Q: What does r²SCAN give for TlCr3S5 [C2/m]?
A: The formation energy per atom is -1.0 eV atom⁻¹.

Task: estimate the r²SCAN result for a (112)-oriented surface of Ni$_3$Cu intermetallic [#139].
Answer: surface energy per unit area 2.0 J m⁻²

Q: What does r²SCAN give for the (110) surface of Ta5Mn4Ru [P4/mmm] (no spin)?
A: The electron work function is 4.7 eV.

Q: What does r²SCAN give for a (103)-oriented surface of NdTh$_5$ intermetallic [#123]?
A: The electron work function is 3.5 eV.